First-principles data

| Formula | Case | Theory | Remark | Result |
|---|---|---|---|---|
| unmodified GaN (10-10) surface | ordered monolayer of the phosphonic acid C11H25O4P (R-PO(OH)2 → RPO3H* + H*, R = 11-hydroxyundecyl, H* on a surface anion), 2.43 molecules per nm², 2 per cell | BEEF-vdW on rev-vdW-DF2 geometries | not checked against measurements; protons moved, so the layer isn't quite the equation's product | SAM formation energy per molecule vs the unfunctionalized surface and gas-phase precursor (negative if exothermic) -5.28 eV |
| β-Si3N4(0001) with OH at 6.0 × 10¹⁴ cm⁻² and NH at 6.0 × 10¹⁴ cm⁻² | ordered monolayer of the silanetriol C12H25F3O3Si (O-H* + R-Si(OH)3 → O-Si(OH)2R* + H2O, R = 12,12,12-trifluorododecyl), 4 molecules per nm², 2 per cell | rev-vdW-DF2 | not checked against measurements; the silanes aren't cross-linked; the uncoated surface has a lower, rebuilt form | SAM formation energy per molecule vs the unfunctionalized surface and gas-phase precursor (negative if exothermic) -1.10 eV; areal reaction energy ΔE/A (uncoated surface and gas as reference, ΔE < 0 favorable) -4.4 eV/nm² |
| unmodified RuAl (110) surface | ordered monolayer of the thiol C11H24OS (R-SH → RS* + ½ H2, R = 11-hydroxyundecyl), 3.19 molecules per nm², 2 per cell | r2SCAN+rVV10 on rev-vdW-DF2 geometries | not checked against measurements; r2SCAN+rVV10's magnetism here may be an artefact | SAM formation energy per molecule vs the unfunctionalized surface and gas-phase precursor (negative if exothermic) -3.19 eV; WF of the uncoated surface 4.81 eV |
| bare rutile TiO2(110) | ordered monolayer of the carboxylic acid C13H10O2 (R-COOH → RCOO* + H*, R = biphenyl-4-yl, H* on a surface anion), 3.49 molecules per nm², 2 per cell | rev-vdW-DF2 | not checked against measurements; sensitive to the slab's thickness | SAM formation energy per molecule vs the unfunctionalized surface and gas-phase precursor (negative if exothermic) -2.13 eV; areal reaction energy ΔE/A (uncoated surface and gas as reference, ΔE < 0 favorable) -7.4 eV/nm² |
| bare β-Mo2N-type tetragonal W2N(001) | ordered monolayer of the thiol C12H26S (R-SH → RS* + ½ H2, R = dodecyl), 5.46 molecules per nm², 1 per cell | optB88-vdW on rev-vdW-DF2 geometries | not checked against measurements; the uncoated surface has a lower, rebuilt form | SAM formation energy per molecule vs the unfunctionalized surface and gas-phase precursor (negative if exothermic) -3.57 eV |
| unmodified NiAl (110) surface | ordered monolayer of the sulfonic acid C6H6O3S (R-SO3H → RSO3* + ½ H2, R = phenyl), 3.46 molecules per nm², 2 per cell | r2SCAN+rVV10 on rev-vdW-DF2 geometries | not checked against measurements | SAM formation energy per molecule vs the unfunctionalized surface and gas-phase precursor (negative if exothermic) -2.07 eV; WF of the uncoated surface 4.88 eV |
| bare Pd(111) | ordered monolayer of the thiol C4H10S (R-SH → RS* + ½ H2, R = butyl), 3.81 molecules per nm², 1 per cell | r2SCAN+rVV10 on rev-vdW-DF2 geometries | not checked against measurements; r2SCAN+rVV10's magnetism here may be an artefact | SAM formation energy per molecule vs the unfunctionalized surface and gas-phase precursor (negative if exothermic) -2.10 eV; WF of the uncoated surface 5.35 eV |
| adsorbate-free Rh(111) surface | ordered monolayer of the alcohol C12H26O (R-OH → RO* + ½ H2, R = dodecyl), 4.6 molecules per nm², 2 per cell | rev-vdW-DF2 | not checked against measurements | SAM formation energy per molecule vs the unfunctionalized surface and gas-phase precursor (negative if exothermic) -1.25 eV; areal reaction energy ΔE/A (uncoated surface and gas as reference, ΔE < 0 favorable) -5.7 eV/nm²; WF of the uncoated surface 5.46 eV |
| unmodified AlN (10-10) surface | ordered monolayer of the phosphonic acid C6H7O3P (R-PO(OH)2 → RPO3H* + H*, R = phenyl, H* on a surface anion), 2.59 molecules per nm², 2 per cell | r2SCAN+rVV10 on rev-vdW-DF2 geometries | not checked against measurements; protons moved, so the layer isn't quite the equation's product | SAM formation energy per molecule vs the unfunctionalized surface and gas-phase precursor (negative if exothermic) -7.06 eV |
| adsorbate-free Au(111) surface | ordered monolayer of the amine C4H11N (R-NH2 → RNH2*, R = butyl), 5.49 molecules per nm², 2 per cell | r2SCAN+rVV10 on rev-vdW-DF2 geometries | not checked against measurements; without the herringbone reconstruction; not every molecule is bonded to the surface | SAM formation energy per molecule vs the unfunctionalized surface and gas-phase precursor (negative if exothermic) -0.95 eV |
| adsorbate-free Cu(100) surface | ordered monolayer of the amine C6H7N (R-NH2 → RNH2*, R = phenyl), 4.51 molecules per nm², 2 per cell | optB88-vdW on rev-vdW-DF2 geometries | not checked against measurements; not every molecule is bonded to the surface | SAM formation energy per molecule vs the unfunctionalized surface and gas-phase precursor (negative if exothermic) -1.08 eV |
| unmodified MgO (100) surface | ordered monolayer of the alcohol C4H10O (R-OH → RO* + H*, R = butyl, H* on a surface anion), 3.25 molecules per nm², 2 per cell | rev-vdW-DF2 | not checked against measurements; protons moved, so the layer isn't quite the equation's product | SAM formation energy per molecule vs the unfunctionalized surface and gas-phase precursor (negative if exothermic) -1.04 eV; areal reaction energy ΔE/A (uncoated surface and gas as reference, ΔE < 0 favorable) -3.4 eV/nm² |
| pristine α-Al2O3(1-102) | ordered monolayer of the amine C18H39N (R-NH2 → RNH2*, R = octadecyl), 4.11 molecules per nm², 1 per cell | r2SCAN+rVV10 on rev-vdW-DF2 geometries | not checked against measurements | SAM formation energy per molecule vs the unfunctionalized surface and gas-phase precursor (negative if exothermic) -3.41 eV |
| H/Ge(111) (1 ML, on-top sites) | ordered monolayer of the alkyne C14H26 (Ge-H* + R-C≡CH → Ge-CH=CHR*, R = dodecyl), 3.61 molecules per nm², 1 per cell | rev-vdW-DF2 | not checked against measurements | SAM formation energy per molecule vs the unfunctionalized surface and gas-phase precursor (negative if exothermic) -2.85 eV; areal reaction energy ΔE/A (uncoated surface and gas as reference, ΔE < 0 favorable) -10.3 eV/nm² |
| clean rutile SnO2(110) | ordered monolayer of the thiol C6H5F9S (R-SH → RS* + H*, R = 1H,1H,2H,2H-perfluorohexyl, H* on a surface anion), 1.86 molecules per nm², 2 per cell | r2SCAN+rVV10 on rev-vdW-DF2 geometries | not checked against measurements; sensitive to the slab's thickness | SAM formation energy per molecule vs the unfunctionalized surface and gas-phase precursor (negative if exothermic) -2.68 eV |
| bare tetragonal SrTiO3(001), TiO2-ended | ordered monolayer of the carboxylic acid C19H38O2 (R-COOH → RCOO* + H*, R = octadecyl, H* on a surface anion), 4.95 molecules per nm², 3 per cell | r2SCAN+rVV10 on rev-vdW-DF2 geometries | not checked against measurements | SAM formation energy per molecule vs the unfunctionalized surface and gas-phase precursor (negative if exothermic) -3.44 eV |
| bare TiN(100) | ordered monolayer of the phosphonic acid C6H6F9O3P (R-PO(OH)2 → RPO3H* + ½ H2, R = 1H,1H,2H,2H-perfluorohexyl), 3.74 molecules per nm², 2 per cell | BEEF-vdW on rev-vdW-DF2 geometries | not checked against measurements | SAM formation energy per molecule vs the unfunctionalized surface and gas-phase precursor (negative if exothermic) -3.22 eV; WF of the uncoated surface 3.14 eV |
| adsorbate-free Ni(111) surface | ordered monolayer of the phosphonic acid C18H39O3P (R-PO(OH)2 → RPO3H* + ½ H2, R = octadecyl), 4.81 molecules per nm², 1 per cell | r2SCAN+rVV10 on rev-vdW-DF2 geometries | not checked against measurements | SAM formation energy per molecule vs the unfunctionalized surface and gas-phase precursor (negative if exothermic) -3.26 eV; WF of the uncoated surface 5.01 eV |
| bare Ag(111) | ordered monolayer of the carboxylic acid C8H8O2 (R-COOH → RCOO* + ½ H2, R = benzyl), 3.97 molecules per nm², 2 per cell | optB88-vdW on rev-vdW-DF2 geometries | not checked against measurements | SAM formation energy per molecule vs the unfunctionalized surface and gas-phase precursor (negative if exothermic) -0.95 eV |
| adsorbate-free Nb(110) surface | ordered monolayer of the thiol C8H18S (R-SH → RS* + ½ H2, R = octyl), 4.34 molecules per nm², 1 per cell | optB88-vdW on rev-vdW-DF2 geometries | not checked against measurements | SAM formation energy per molecule vs the unfunctionalized surface and gas-phase precursor (negative if exothermic) -3.54 eV |
| bare WC(0001), ending in W | ordered monolayer of the phosphonic acid C6H7O3P (R-PO(OH)2 → RPO3H* + ½ H2, R = phenyl), 3.9 molecules per nm², 2 per cell | r2SCAN+rVV10 on rev-vdW-DF2 geometries | not checked against measurements | SAM formation energy per molecule vs the unfunctionalized surface and gas-phase precursor (negative if exothermic) -3.19 eV; WF of the uncoated surface 5.15 eV |
| clean monoclinic ZrO2(001) | ordered monolayer of the phosphonic acid C12H27O3P (R-PO(OH)2 → RPO3H* + H*, R = dodecyl, H* on a surface anion), 3.73 molecules per nm², 1 per cell | BEEF-vdW on rev-vdW-DF2 geometries | not checked against measurements; the surface may rebuild to a lower form; includes a rearrangement of the surface | SAM formation energy per molecule vs the unfunctionalized surface and gas-phase precursor (negative if exothermic) -3.16 eV |
| hydroxylated wurtzite ZnO(0001), with 5.6 bridging OH per nm² | ordered monolayer of the aminosilane C12H29NSi (O-H* + R-SiMe2(NMe2) → O-SiMe2R* + HNMe2, R = octyl), 2.22 molecules per nm², 2 per cell | optB88-vdW on rev-vdW-DF2 geometries | not checked against measurements; the polar slab has an unscreened field | SAM formation energy per molecule vs the unfunctionalized surface and gas-phase precursor (negative if exothermic) -1.64 eV |
| unmodified RuO2 (110) surface | ordered monolayer of the amine C8H19N (R-NH2 → RNH2*, R = octyl), 2.55 molecules per nm², 1 per cell | BEEF-vdW on rev-vdW-DF2 geometries | not checked against measurements; r2SCAN+rVV10's magnetism here may be an artefact; without spin, though the layer may be magnetic | SAM formation energy per molecule vs the unfunctionalized surface and gas-phase precursor (negative if exothermic) -2.12 eV |
| adsorbate-free Pt(111) surface | ordered monolayer of the alkyne C12H5F17 (R-C≡CH → RCC* + ½ H2, R = 1H,1H,2H,2H-perfluorodecyl), 2.5 molecules per nm², 1 per cell | rev-vdW-DF2 | not checked against measurements | SAM formation energy per molecule vs the unfunctionalized surface and gas-phase precursor (negative if exothermic) -2.11 eV; areal reaction energy ΔE/A (uncoated surface and gas as reference, ΔE < 0 favorable) -5.3 eV/nm²; WF of the uncoated surface 5.99 eV |
| adsorbate-free Ir(111) surface | ordered monolayer of the thiol C12H10S (R-SH → RS* + ½ H2, R = biphenyl-4-yl), 3.93 molecules per nm², 2 per cell | r2SCAN+rVV10 on rev-vdW-DF2 geometries | not checked against measurements; a thicker slab probably binds a little more strongly | SAM formation energy per molecule vs the unfunctionalized surface and gas-phase precursor (negative if exothermic) -2.48 eV |
| adsorbate-free Mo(110) surface | ordered monolayer of the alcohol C4H10O (R-OH → RO* + ½ H2, R = butyl), 3.58 molecules per nm², 1 per cell | optB88-vdW on rev-vdW-DF2 geometries | not checked against measurements | SAM formation energy per molecule vs the unfunctionalized surface and gas-phase precursor (negative if exothermic) -2.19 eV |
| adsorbate-free Al(111) surface | ordered monolayer of the phosphonic acid C8H19O3P (R-PO(OH)2 → RPO3H* + ½ H2, R = octyl), 4.84 molecules per nm², 1 per cell | BEEF-vdW on rev-vdW-DF2 geometries | not checked against measurements; a thicker slab binds a little more weakly | SAM formation energy per molecule vs the unfunctionalized surface and gas-phase precursor (negative if exothermic) -2.50 eV |